crystal & space group & case & theory & remark & result \\
\hline
GaN & - & B–N complex (B_Ga–N_i), charge 0, spin 1/2, about Cs symmetry, nucleus: Ga with 5 N at 1.98 to 2.17 Å, 2.17 Å from the atom with the most spin & r²SCAN on HSE06 geometries & - & quadrupole coupling eQVzz/h of ⁶⁹Ga 7.88 MHz; net spin on the atom (in its Voronoi cell) -0.002 electrons \\
β-Ga2O3 & C2/m & Ga-site vacancy (VGa), charge -2, spin 1/2, on the Ga site with 4 O at a mean 1.84 Å, about Cs symmetry, nucleus: Ga with 6 O at 1.92 to 2.05 Å, part of the defect, 3.64 Å from the atom with the most spin & HSE06 & the state is in doubt & quadrupole coupling eQVzz/h of ⁶⁹Ga 15.7 MHz; field-gradient asymmetry η 0.68; net spin on the atom (in its Voronoi cell) 0.000 electrons \\
InGaZnO4 & P2/m & Zn on Ga's site next to Zn on Ga's site, Ga and Zn ordered in rows, charge 0, spin 1, about C2h symmetry, nucleus: Ga with 5 O at 1.86 to 2.20 Å, 3.8 Å from the atom with the most spin, mean of 4 alike & HSE06 & - & quadrupole coupling eQVzz/h of ⁶⁹Ga 13.2 MHz; field-gradient asymmetry η 0.56; net spin on the atom (in its Voronoi cell) 0.000 electrons; net d spin on the atom (in its PAW sphere) 0.001 electrons \\